polar orthorhombic (Pca21) HfO2 with Ce on 9.38% of the cation sites, stress-free, one quasi-random Hf29Ce3O64 cell, uniform polarization reversal with oxygen crossing the cation planes, through Pbcm by DFT-r2SCAN (remark: not checked against measurements) => ferroelectric switching barrier 175.3 meV per formula unit, energy of the polarization-reversed state with respect to the starting state, for a fixed dopant arrangement -0.2 meV per formula unit, half of the polarisation reversal 2P_s along the c-axis 71.7 μC/cm²
the aqueous conversion of [Ni(C2H2O2S)(H2O)4] (octahedral, triplet, ligand bound by 1 carboxyl O and 1 thiol S) to [Ni(C2H2O2S)(H2O)3] (trigonal bipyramidal, triplet, ligand bound by 1 carboxyl O and 1 thiol S), balanced by liquid water; ligand, in any protonation state: thioglycolate by ωB97M-V/SMD//B3LYP-D4 with no outer waters (remark: not checked against measurements) => standard Gibbs free energy change at 25 °C 4.2 kJ/mol
the reaction AlH(Cp)* → AlH* + (Cp)* on Al-terminated θ-CuAl2(001) by optB88-vdW//rev-vdW-DF2 (remark: this method puts whole depositions too far uphill) => energy of reaction with all species adsorbed separately -0.14 eV
free-standing h-BN monolayer with one HCl molecule on it and a four-atom pore (one N and its three neighbours removed) whose 6 edge atoms are replaced by O, in its physisorption well by r2SCAN+rVV10 => COM–sheet midplane separation 2.41 Å, lateral dist. from CoM to defect center 0.28 Å, angle between the line from the molecule's Cl to its H and the normal that points away from the sheet 161 degrees, atoms-in-molecules (AIM) net charge of the molecule -0.01 e, shortest H(molecule)–O(sheet) distance 2.33 Å, shortest Cl(molecule)–O(sheet) distance 3.36 Å
gaseous WBr3, 10 Pa in 100 Pa of N2 by unimolecular rate theory on CCSD(T)//PBE0-D3(BJ) (remark: the same calculation in ωB97M-V missed its lab check on main-group rates; a ground state's spin is unsure) => log10(k_max / s⁻¹) for total one-step unimolecular decomposition at 100 °C, with k_max an upper bound -36.0, log10(k_max / s⁻¹) for total one-step unimolecular decomposition at 200 °C, with k_max an upper bound -25.7, log10(k_max / s⁻¹) for total one-step unimolecular decomposition at 300 °C, with k_max an upper bound -19.1, log10(k_max / s⁻¹) for total one-step unimolecular decomposition at 400 °C, with k_max an upper bound -14.6
scission of surface-bound CHCCHCHCC into surface-bound CCHCHCC and CH on Ru(10-11) by rev-vdW-DF2 => breaking C–C bond length in the transition state 1.86 Å, TS imaginary mode frequency with a frozen slab (absolute value) 310 cm⁻¹, net Bader charge on the adsorbate in the activated complex -1.47 e, ΔZPE‡ (forward) -0.07 eV
rutile SnO2 in P42/mnm, W on Sn's site, charge +2, no free-carrier scattering, 1e20 defects/cm³, averaged over directions by HSE06 (partly with r2SCAN force constants) + T-matrix and Boltzmann transport (remark: the same calculation in r2SCAN missed its lab check on dopants that give free carriers; the defect's scattering is probably a little low; the change in the bonds probably reaches beyond the atoms calculated) => lattice thermal conductivity κ_L at 300 K including only the force-constant perturbation of the defect 35.4 W/mK
IGZO in No. 10, Ag substituting for Ga, Ga and Zn ordered in rows, charge -1, spin 1/2, about Cs symmetry, nucleus: Zn with 5 O at 2.00 to 2.13 Å, 3.12 Å from the atom with the most spin, mean of 2 alike by DFT-HSE06 => ⁶⁷Zn quadrupolar coupling constant C_Q -10.4 MHz, quadrupolar asymmetry parameter η_Q 0.62, Voronoi spin population of the atom -0.002 electrons, integrated s spin density inside the atomic PAW sphere -0.001 electrons, l = 1 component of the spin population in the atom's PAW sphere -0.001 electrons
gaseous RuBr2(CO), name: dibromo(carbonyl)ruthenium by ωB97M-V//ωB97X-D3(BJ) (remark: not checked against measurements) => vertical ionization potential 9.33 eV, EA_vert 3.10 eV, EA_adiab 3.23 eV, anion vertical electron detachment energy (VEDE) 3.37 eV
Si in place of one W atom 3.1 Å below the W(100) surface by r2SCAN+rVV10 on rescaled rev-vdW-DF2 geometries (remark: the same calculation in rev-vdW-DF2 missed its lab check on pure metals) => reaction energy ΔE for host + Si(s) → Si-substituted host + W(s) 0.41 eV, energy change on moving the impurity to this site from an equivalent site 4.6 Å below the surface -0.50 eV
polar orthorhombic Hf0.5Zr0.5O2 (space group 29) with cation-site Mg at 3.12% and compensating O vacancies on 1.56% of the O sublattice, (001) film at -2% biaxial strain, one quasi-random Zr16Hf15MgO63 cell by r2SCAN+rVV10 (remark: not checked against measurements) => average low-frequency dielectric constant at constant strain 21.6, static dielectric constant perpendicular to the film plane at constant strain 24.2, ⟨ε_∞⟩ 4.84, static dielectric constant along the long a axis at fixed strain 18.6, ε_b at fixed strain (static) 22.0, ε_cc(0) at fixed strain, c being the polar axis 24.2
LaPd2In in No. 194, r2SCAN structure by PBEsol + Boltzmann transport with a constant mean free path (remark: the same calculation in r2SCAN missed its lab check) => ordinary R_H at 295 K (H ∥ a, low-field limit, negative if electron-like) -1.81 ×10⁻¹⁰ m³/C, initial slope dρ_H/dB of the ordinary Hall resistivity at 295 K for B ∥ c (negative if electron-like) -1.70 ×10⁻¹⁰ m³/C, direction-averaged ordinary low-field Hall coefficient R_H at 295 K (negative for electrons) -1.77 ×10⁻¹⁰ m³/C